r²SCAN+rVV10 predicts that Re substituting for Te (3-fold site) in GeAs2Te4 in R-3m (1 in 16) (remark: doubtful) has a substitution energy of 1.6 eV.
r²SCAN gives a Pt_Ir center in Ir3MnLa2 in R-3m (on 1 of 12 sublattice sites) a substitution energy of -0.7 eV.
rev-vdW-DF2 gives an I_S center (site 3 of 8) in Sn3NbS8 in P3m1 (on 1 of 24 sublattice sites) (remark: doubtful: it includes the strain energy of another functional's geometry) a substitution energy of 0.5 eV.
PBEsol gives a Pb_In center (site 1 of 3) in In5NiRh4 in P4/mmm (on 1 of 20 sublattice sites) a substitution energy of 1.4 eV.
PBEsol predicts that an O_N center in GaInNAs in Pmc21 (on 1 of 8 sublattice sites) has a substitution energy of -2.1 eV.
r²SCAN predicts that a Zn_Al center (site 1 of 2) in Al2InScN4 in Pmm2 (on 1 of 8 sublattice sites) has a substitution energy of 3.9 eV.
r²SCAN gives a Ga_Al center in ordered AlAs0.5Sb0.5 in I-42d (on 1 of 20 sublattice sites) a substitution energy of 0.2 eV.
N12 predicts that a Si_Ge center in L21 Co2FeGe (on 1 of 8 sublattice sites) (remark: doubtful: it includes the strain energy of another functional's geometry) has a substitution energy of -0.7 eV.